At the RPBE//r2SCAN+rVV10 level, the reaction GeH4(g) → GeH3* + H* (dissociative adsorption) at two bonded surface atoms (bare Si and bare Si) on otherwise H-passivated Si(110) surface (1.25 nm² cell) (remark: r2SCAN+rVV10 missed its lab check on barriers) shows an activation barrier (from the adsorbed state) of 0.41 eV, a transition-state energy (relative to the separated reactants) of 0.52 eV, a reverse barrier of 2.30 eV and an overall barrier (largest rise from any state to a later one) of 0.52 eV.
At the HSE06 on r2SCAN geometries level, an O atom (bonded to 3 In and 1 Ga; 3.83 Å from the defect) at an O vacancy holding one H (charge +1; as H on metal; the missing O was bonded to 1 In and 3 Ga; nearest metals Ga at 2.0 Å, Ga at 2.3 Å, Ga at 2.4 Å, In at 2.5 Å and Ga at 3.7 Å) in amorphous InGaZnO4 (remark: such values missed their lab check; a learned potential made the glass) shows a quadrupole coupling C_Q of ¹⁷O of -2.38 MHz.
At the r²SCAN level, an O atom (bonded to 1 In and 2 Ga; 3.62 Å from the defect) at an O vacancy holding one H (charge +1; as H on metal; the missing O was bonded to 2 In, 1 Ga and 1 Zn; nearest metals In at 2.1 Å, In at 2.2 Å, Ga at 2.2 Å, Zn at 2.6 Å and Zn at 3.6 Å) in amorphous In-Ga-Zn oxide (In:Ga:Zn = 1:3:2) (remark: such values missed their lab check; a learned potential made the glass) shows a quadrupole coupling C_Q of ¹⁷O of 4.68 MHz and a field-gradient asymmetry η of 0.50.
At the r2SCAN+rVV10 level, the reaction Al-O + H2O → Al-OH + H-O of one molecule with one Al-O bond in amorphous Al2O3 (at one 1.72 Å bond picked for a low transition state, with the attacked Al bonded to 4 O, and the leaving O to 3 Al at angles of 127° and 148° to the bond) (remark: a learned potential made the glass; other bonds change too; includes a lasting rearrangement of the glass) shows a zero-point correction to the energy of the molecule beside the bond before it reacts (relative to the free gas and the empty glass) of 0.12 eV.
According to binary-encounter-Bethe (BEB) theory on Hartree-Fock orbitals with an ωB97M-V threshold, gaseous SO2Br2 (name: dibromodioxosulfur) (remark: not checked against measurements) has a total electron-impact ionization cross section at 100 eV of 11.4 Å², a total electron-impact ionization cross section at 200 eV of 9.18 Å², a total electron-impact ionization cross section at 500 eV of 5.46 Å² and a total electron-impact ionization cross section at 1000 eV of 3.33 Å².
According to GGA-PBEsol, fcc Cu symmetric tilt Σ5 (210)/[001] GB with Sb solute (one solute atom per 0.86 nm²) (remark: only its sign in r2SCAN was checked against measurements) has a Rice-Wang change in the work of separation per solute atom (negative if embrittling) (solute at its most stable site on either fracture surface) of -1.27 eV.
According to transition-state theory on r2SCAN+rVV10, bis(cyclopentadienyl)dimethylhafnium adsorbed on bare TiSi2(001) in the C54 phase (1.57 nm² cell, gas at 10 Pa) (remark: not checked against measurements; a lower, reacted state exists; the slab has a lower form) has a log10 of the equilibrium fractional coverage by the intact molecule, ignoring reactions (250 °C) of -0.7.
According to HSE, the point defect Mn_Si in beta-silicon nitride (P6_3/m) (in its lowest form at each charge) (remark: the supercell may bias an open shell's anisotropy; not checked against measurements) has a change in formation energy at a hydrostatic volume change of -1.5% (charge -1, Fermi level at the valence band top) of 183 meV, a change in formation energy at a hydrostatic volume change of +1.5% (charge -1, Fermi level at the valence band top) of -183 meV, a change in formation energy at -2% biaxial strain in the (001) plane (charge -1, Fermi level at the valence band top) of 278 meV, a change in formation energy at +2% biaxial strain in the (001) plane (charge -1, Fermi level at the valence band top) of -330 meV, a change in formation energy at -1% strain under uniaxial stress along [100] in the most favourable orientation (charge -1, Fermi level at the valence band top) of -16 meV and a change in formation energy at +1% strain under uniaxial stress along [100] in the most favourable orientation (charge -1, Fermi level at the valence band top) of -85 meV.
According to r2SCAN + T-matrix and Boltzmann transport, the point defect Pt_C in 3C-silicon carbide (F-43m) (charge +2, no free-carrier scattering) (remark: this method missed its lab check on dopants that give free carriers; the defect's scattering is probably a little low) has a lattice thermal conductivity at 300 K (1e17 defects/cm³) of 502 W/(m K), a lattice thermal conductivity at 300 K (1e18 defects/cm³) of 483 W/(m K), a lattice thermal conductivity at 300 K (1e19 defects/cm³) of 383 W/(m K) and a lattice thermal conductivity at 300 K (1e20 defects/cm³) of 166 W/(m K).
At the PBE0-D3(BJ) on r2SCAN+rVV10 geometries level, the reaction Si-O + HF → Si-F + H-O of one molecule with one Si-O bond in a-Hf2Si2O5N2 (at one 1.64 Å bond picked for a low transition state and for a low product, with the attacked Si bonded to 3 O and 1 N, and the leaving O to 1 Si and 2 Hf at angles of 90° and 138° to the bond) (remark: a learned potential made the glass; the attacked bond doesn't fully break) shows a calculated gap of the cell at Γ (at the transition state) of 4.99 eV and a calculated gap of the cell at Γ (in the product) of 5.01 eV.
According to r2SCAN+rVV10, the reaction O-H* + MoCl5 → O-MoCl4* + HCl at a full inhibitor layer of trimethoxy(propyl)silane (bound by Si(nPr)(OMe)3 + H* → SiC5H13O2* + CH4O; 2.8 per nm²) on a-SiO2 slab with 4.1 surface OH per nm² (1.45 nm² cell) (remark: not checked against measurements; a higher saddle may lie on the way; one patch of a glass that a learned potential made; the slab has a lower form) has a transition-state energy (relative to the separated reactants) of 2.46 eV, an activation barrier (from the adsorbed state) of 3.01 eV and a shift of the transition-state energy by the inhibitor (inhibited less uninhibited surface, each at its best site) of 2.88 eV.
At the RPBE ΔSCF on r2SCAN+rVV10 geometries level, an F atom (in C2H6FSi; bonded to Si, and to Ru of the surface) of reacted SiMe3F (split into C2H6FSi (on Ru) and CH3 (on Ru)) on bare Ru(0001) surface (coverage 0.99 per nm²) (remark: not checked against measurements; other products may be lower) shows a core-level F 1s binding-energy shift (relative to F bonded to Si in gaseous SiMe3F, after adding the adsorbate-free surface's work function) of -1.77 eV.
According to B2GP-PLYP-D3(BJ)//ωB97X-D3(BJ), the gas-phase dissociative ionization e⁻ + In(OMe) → In⁺ + OCH3 + 2 e⁻ (remark: not checked against measurements) has a thermochemical threshold energy at 0 K of 9.21 eV.
At the harmonic transition-state theory on RPBE//rev-vdW-DF2 level, the MoSi2(10-11) surface reaction MoF4* → MoF3* + F* (hexagonal crystal structure, Si-terminated slab) (remark: the surface itself rearranges; a bond is so stretched that an adsorbate may be little more than its pieces) shows a log10 of the backward rate constant in s⁻¹ (300 °C, per site at unit coverages) of -0.4.
According to detailed balance with unit sticking on r2SCAN+rVV10//rev-vdW-DF2, adsorbed Al(CH3)2Cl on Mo(110) (remark: the same calculation in rev-vdW-DF2 missed its lab check on binding energies; some starts fell apart, so it may be short-lived) has a log10 of the desorption rate constant in s⁻¹ (200 °C) of -5.9, a log10 of the desorption rate constant in s⁻¹ (300 °C) of -1.7 and a log10 of the desorption rate constant in s⁻¹ (400 °C) of 1.2.
According to r2SCAN+rVV10, a 3-atom Ti cluster on bare TiN(111), ending in Ti (lowest form found, unreacted with the surface) (remark: this method missed its lab check; the slab's magnetism may be an artefact) has a binding energy per atom against isolated adatoms (positive if bound) of 0.11 eV, an energy per atom relative to the bulk metal of 0.35 eV and a binding energy per atom against free atoms (positive if bound) of 4.52 eV.